| Crystal | Symmetry | Theory | Maximum thickness-shear electromechanical coupling coefficient k² [%] | Maximum effective transverse piezoelectric coefficient e$_{31}$,f [C m⁻²] | Maximum harvesting FOM (e$_{31}$,f)²/(ε_0ε_r) [GPa] |
|---|---|---|---|---|---|
| γ-SeO$_{2}$ | - | r2SCAN+rVV10 and r2SCAN | 27.5 | 0.53 | 2.5 |
| Al$_{12}$CaO$_{19}$ | P6$_{3}$mc | r²SCAN | 1.4 | 0.59 | 2.5 |